Calculations on Ag6Au2In [Immm] (on the lattice of Cu2Ag6In) with r²SCAN yield a nearest-neighbor distance averaged over all atoms of 2.845 Å and a ⟨d⟩ from the Au site to its 12 NNs of 2.857 Å.
With r²SCAN, we obtain for ordered Hf2.5Zr0.5N [C2, no. 5] a density of states N(E) averaged over approximately EF ± 0.2 eV of 0.638 states/eV per atom.